Formula  Symmetry  System  Method  Remark  Result
CoTi6S2  No. 157  neutral vacancy on the Ti sublattice (12-fold site), 27-atom cell  v2-sregTM  -  electronic density of states near the Fermi level (within about 0.4 eV) 0.820 states/eV per atom
(010)-oriented AlGaPSb surface  No. 8  6.1 Å film  DFT (r2SCAN)  -  ionization potential (IP) 5.3 eV
MnY2Si2  No. 12  neutral vacancy on the Si sublattice (next to 3 Mn, 1 Si and 5 Y), 30-atom cell  HSE03  -  electronic density of states near the Fermi level (within about 0.4 eV) 0.413 states/eV per atom; total spin moment m_s of the cell 0.054 μ_B; highest spin moment of any atom 3.988 μ_B
AuRhSr2N  No. 123  -  DFT-LDA  -  electronic density of states near the Fermi level (within about 0.4 eV) 0.381 states/eV per atom
CsYCdBr6  P312  (11-20) surface, 10.7 Å film  DFT (r2SCAN)  -  ionization potential (IP) 7.0 eV
manganese(II) selenide (MnSe)  No. 38  -  DFT (PBEsol)  -  highest spin moment of any atom 3.621 μ_B
La3Pt2NiZnSn2  Amm2  (010) surface, 6.5 Å film  hybrid DFT (HSE06)  doubtful: it includes the strain energy of another functional's geometry  E_surf 1.0 J/m²
Ni3Co2  No. 139  -  SevenNet-l3i5 (machine-learned potential)  -  B_0 218 GPa
Ga2S2Te  No. 109  substitutional Hf on the Ga site, 1 in 16  r²SCAN+D3(BJ)-ATM  doubtful: it includes the strain energy of another functional's geometry  substitutional energy 0.1 eV
YHf2Ni9  C2/m  neutral Hf-on-Ni antisite (site 3 of 3), 36-atom cell, from the pure elements  PET-OMat-S (machine-learned potential)  -  energy of formation 0.9 eV
thallium nickelate (TlNiO3)  No. 62  (100) face, 8.0 Å film  hybrid DFT (HSE06)  -  ionization potential (IP) 6.7 eV
(001)-oriented IrScY surface  No. 62  12.8 Å film  DFT (PBEsol)  -  electron work function 3.0 eV